Computed values

Q: What does DFT (PBEsol) give for Ti-alloyed polar Pca2₁ Hf0.5Zr0.5O2 with Ti on 6.25% of cation sites (Hf15Zr15Ti2O64 SQS (one configuration), (111) film strained biaxially by -3%, collective polarization reversal, o-t-o path) (remark: the same calculation in r2SCAN+rVV10 missed its lab check; real films switch at far lower fields)?
A: The intrinsic coercive field from max. dE/dP along the path, forward switching is 10.7 MV/cm and the theoretical intrinsic coercivity from the steepest slope of the polarization-reversal path, backward is 10.7 MV/cm.

Task: estimate the r2SCAN meta-GGA result for wurtzite GaN co-doped with Mg (12.5% of cation sites) and Zr (12.5% of cation sites) (cell relaxed to zero stress, single Ga36Mg6Zr6N48 SQS, all units switched together via the layered hexagonal phase) (remark: the same calculation in r2SCAN+rVV10 missed its lab check; real films switch at far lower fields).
Answer: intrinsic coercive field from max. dE/dP along the path, forward switching 25.0 MV/cm and theoretical intrinsic coercivity from the steepest slope of the polarization-reversal path, backward 26.0 MV/cm

Task: estimate the r²SCAN+rVV10 result for polar orthorhombic (Pca21) HfO2 with Ce on 6.25% of the cation sites, with the dopants filling adjacent cation planes in turn, normal to the polar phase's c axis (stress-free, Hf30Ce2O64 cell, uniform polarization reversal with oxygen crossing the cation planes, through Pbcm) (remark: this method missed its lab check; real films switch at far lower fields).
Answer: intrinsic coercive field from max. dE/dP along the path, forward switching 16.5 MV/cm and theoretical intrinsic coercivity from the steepest slope of the polarization-reversal path, backward 16.5 MV/cm

Task: estimate the DFT (PBEsol) result for polar orthorhombic (Pca21) ZrO2 with Fe on 6.25% of the cation sites and compensating vacancies on 1.56% of the O sites (0 GPa, one Zr30Fe2O63 quasirandom supercell, spatially uniform +P to −P switching, cross-plane oxygen motion through Pbcm) (remark: the same calculation in r2SCAN+rVV10 missed its lab check; real films switch at far lower fields).
Answer: intrinsic coercive field from max. dE/dP along the path, forward switching 13.2 MV/cm and theoretical intrinsic coercivity from the steepest slope of the polarization-reversal path, backward 12.7 MV/cm

Q: What does r²SCAN+rVV10 give for polar orthorhombic (Pca21) Hf0.5Zr0.5O2 with Ge on 6.25% of the cation sites and uncompensated vacancies on 3.12% of the O sites (stress-free, one quasi-random Hf15Zr15Ge2O62 cell, uniform polarization reversal with oxygen crossing the cation planes, through Pbcm) (remark: this method missed its lab check; real films switch at far lower fields)?
A: The intrinsic coercive field from max. dE/dP along the path, forward switching is 13.5 MV/cm and the theoretical intrinsic coercivity from the steepest slope of the polarization-reversal path, backward is 13.8 MV/cm.

Q: What does DFT-LDA give for Ce-alloyed polar Pca2₁ Hf0.5Zr0.5O2 with Ce on 18.8% of cation sites (0 GPa, one Hf13Zr13Ce6O64 quasirandom supercell, spatially uniform +P to −P switching, cross-plane oxygen motion through Pbcm) (remark: the same calculation in r2SCAN+rVV10 missed its lab check; real films switch at far lower fields)?
A: The intrinsic coercive field from max. dE/dP along the path, forward switching is 14.6 MV/cm and the theoretical intrinsic coercivity from the steepest slope of the polarization-reversal path, backward is 14.3 MV/cm.

Q: What does DFT (PBEsol) give for polar orthorhombic (Pca21) Hf0.5Zr0.5O2 with Ca on 6.25% of the cation sites and W on 6.25% of the cation sites (stress-free, one quasi-random Hf14Zr14Ca2W2O64 cell, uniform polarization reversal through the tetragonal structure) (remark: the same calculation in r2SCAN+rVV10 missed its lab check; real films switch at far lower fields)?
A: The intrinsic coercive field from max. dE/dP along the path, forward switching is 9.5 MV/cm and the theoretical intrinsic coercivity from the steepest slope of the polarization-reversal path, backward is 9.5 MV/cm.

Task: estimate the r²SCAN+rVV10 result for polar orthorhombic (Pca21) ZrO2 with Gd on 6.25% of the cation sites and compensating vacancies on 1.56% of the O sites (biaxially strained (-1%) (111) film, single Zr30Gd2O63 SQS, coherent polarization reversal, O-crossing path through Pbcm (cation planes traversed)) (remark: this method missed its lab check; real films switch at far lower fields).
Answer: intrinsic coercive field from max. dE/dP along the path, forward switching 15.2 MV/cm and theoretical intrinsic coercivity from the steepest slope of the polarization-reversal path, backward 13.3 MV/cm